Simulation summary

| crystal | system | method | Bader charge of the P atom in charge state +3 [e] | Bader charge of the P atom in charge state +2 [e] | Bader charge of the P atom in charge state +1 [e] | Bader charge of the P atom in charge state 0 [e] | Bader charge of the P atom in charge state -1 [e] |
|---|---|---|---|---|---|---|---|
| sphalerite (zinc sulfide) | phosphorus interstitial | r²SCAN | 0.76 | 0.54 | 0.24 | -0.05 | -0.31 |